Computed values

HCN on an otherwise clean Cu(111) surface, coverage 1.14 × 10¹⁴ cm⁻², molecular state by rev-vdW-DF2 -> shortest interfacial N-Cu bond, adsorbate N to substrate Cu 1.97 Å
monoclinic hafnium oxide (P2$_1$/c, #14), W$_{Hf}$, charge -2, spin 1, about C1 symmetry, nucleus: Hf with 7 O at 2.04 to 2.25 Å, 3.45 Å from the atom with the most spin by HSE06 (remark: hardly checked against measurements for such a metal; this charge is never the stable one; the isotropic part lacks core polarization) -> ¹⁷⁷Hf isotropic hyperfine parameter a$_{iso}$ 12.7 MHz, ¹⁷⁷Hf dipolar HFC A$_{dip}$ (A∥ = A$_{iso}$ + 2A_dip) 0.28 MHz
the gas-phase ion-pair formation e⁻ + Fe(CO) → Fe⁻ + CO⁺ + e⁻ by B2GP-PLYP-D3(BJ)//ωB97X-D3(BJ) (remark: not checked against measurements; a ground state's spin is unsure; the neutral has a lower form) -> thermochemical threshold at 0 K 14.27 eV
niobium carbide (NbC) (Fm$\bar{3}$m, #225), W in solid solution, Δμ$_i$ ≤ 0 and vacancy E$_f$ ≥ 0 as the only bounds on the rich limits, no limits from other compounds by optB86b-vdW on r2SCAN geometries (remark: the same calculation in r2SCAN missed its lab check; this route is in doubt) -> equilibrium activation energy Q for diffusion via Nb vacancies in the Nb-rich limit, measured from its lowest-energy site 8.13 eV, activation energy for Nb-vacancy-mediated diffusion at equilibrium under C-rich conditions, referenced to the most stable site 8.01 eV
gas-phase reaction RuOF → RuO + F by ωB97M(2)//PBE0-D3(BJ) (remark: not checked against measurements; a ground state's spin is unsure; spin-orbit coupling is treated only roughly) -> reaction enthalpy Δ$_r$H at T = 298 K 490.5 kJ mol⁻¹
cleavage of the Ti–O bond by HBr in water for the Ti(OH)$_3$-OTi(OH)$_3$ cluster model of TiO$_2$, 1 M pre-complexed etchant, +3 explicit H2O, new metal-ligand bond forms first by ωB97M-V/C-PCM//B3LYP-D4 (remark: this method missed its lab check; includes the metal's uptake of water; the metal may hold too few waters; forms with a further bridge, which can be much lower, were left out) -> G(reactant complex) − G(separated reactants) at 25 °C -23.5 kJ mol⁻¹, ΔG‡(TS1) vs. separated reactants (Ti–Br formation + H transfer, 25 °C) 36.3 kJ mol⁻¹, Gibbs free energy of the intermediate (bond intact, new non-water ligand on the metal) relative to the separated reactants at 25 °C 5.0 kJ mol⁻¹, Gibbs free energy of TS2 (Ti–O bond cleavage) relative to the separated reactants at 25 °C 32.4 kJ mol⁻¹, ΔG(separated reactants → product complex) at 25 °C 28.3 kJ mol⁻¹
Si(100)-(2×1):F with F–Si–Si–F dimers, Cl atom (in AlCl2; bonded to Al; Cl-Al 2.07 Å) of reacted AlCl3 (split into AlCl2F (with F from the slab, on F) and Cl (on Si)), θ = 0.85 nm⁻² by r2SCAN+rVV10 (remark: other products may be lower) -> height along the surface normal, measured from the adsorbate-free slab's topmost heavy atom 2.5 Å
reaction CH* → C* + H* on Al/Sc-terminated Al3Sc(111) precovered with 14.6 N per nm², surface cell area 1.16 nm² by rev-vdW-DF2 (remark: this method missed its lab check on clean surfaces' barriers; the surface itself rearranges; the layer rearranges into a higher form than its reference, and a lower one may exist; the layer rearranges into a lower form than its reference; the layer has a lower arrangement that the search missed; the barrier may be too high, as the path starts above the reactants' lowest state; counts from the reactant's rearranged layer; may include a further rebuilding of the surface) -> transition-state energy relative to the separately adsorbed products 2.85 eV
gas-phase reaction AuCl(C2Me2) → AuCl + butyne, C2Me2: 2-butyne, butyne: 2-butyne by a collision-limit estimate on ωB97M(2)//PBE0-D3(BJ) (remark: not checked against measurements) -> common logarithm of an upper bound on the high-pressure-limit rate constant in s⁻¹ at 200 °C -4.9, common logarithm of an upper bound on the high-pressure-limit rate constant in s⁻¹ at 300 °C -1.0, common logarithm of an upper bound on the high-pressure-limit rate constant in s⁻¹ at 400 °C 1.7
amorphous mixed oxide of indium, gallium and zinc in the atomic proportions 2:1:1, O atom (bonded to 2 Ga and 1 Zn at 1.87 to 2.05 Å), quenched sample no. 4, free of defects by r2SCAN (remark: such values missed their lab check; a learned potential made the glass) -> ¹⁷O quadrupole coupling constant (C_Q) 4.68 MHz, asymmetry parameter η of the electric field gradient tensor 0.51
beta-silicon nitride, B$_{Si}$–O$_{N}$ complex, charge 0, Cs symmetry, local vibrational mode: the only one, mainly a stretch of N-B by r2SCAN (remark: may lie within the host's longitudinal optical band) -> harmonic wavenumber 1162 cm-1, harmonic vibrational frequency with the defect's ¹¹B replaced by ¹⁰B 1190 cm-1, harmonic frequency ω with nitrogen-15 substituted for one nitrogen-14 atom at a distance of 1.47 Å from the defect's boron 1153 cm-1
Ta single atom on a free-standing 1H-MoS$_2$ monolayer with a single O-for-S substitution in the top S layer by r2SCAN+rVV10 (remark: not checked against measurements; a trap on the path costs more to leave; from below, a trap on the path costs more to leave) -> energy barrier for penetration through the sheet from above, measured from the landing site 2.29 eV, permeation barrier through the sheet from the lower side, relative to the adsorption site where the atom lands 1.16 eV